At the LAK ΔSCF on r2SCAN geometries level, a Zn atom (neighbours O at 1.91, 1.96, 2.02 and 2.11 Å; nearest metal Zn at 2.77 Å; 2.35 Å from the defect) at interstitial H (charge +1; as a hydroxyl; nearest metals Zn at 2.2 Å, Zn at 2.4 Å, Zn at 2.4 Å, Zn at 2.5 Å and Zn at 3.2 Å) in amorphous oxide with a metal composition of In:Ga:Zn = 2:1:3 (remark: not checked against measurements; a learned potential made the glass; includes a lasting rearrangement of the glass; without the cell's charged background, about 0.2 eV higher per unit of positive charge) shows a zinc 2p core-level binding energy minus its mean value in the film without defects of 0.42 eV.
According to r2SCAN ΔSCF, a Zn atom (with a share of the trapped electrons; neighbours O at 1.94, 2.02 and 2.06 Å; nearest metal Zn at 2.38 Å; 2.4 Å from the defect) at interstitial H (charge -1; as a hydroxyl; nearest metals Zn at 2.3 Å, Zn at 2.3 Å, Zn at 2.4 Å, Zn at 2.4 Å and Zn at 2.5 Å) in amorphous Ga-Zn oxide (Ga:Zn = 1:5) (remark: not checked against measurements; a learned potential made the glass; it may ionize in a larger cell; metals trap two of the electrons, and in HSE06 such forms are almost never as stable as charge +1; includes a lasting rearrangement of the glass; without the cell's charged background, about 0.2 eV higher per unit of positive charge) has a zinc 2p core-level binding energy minus its mean value in the film without defects of -0.58 eV.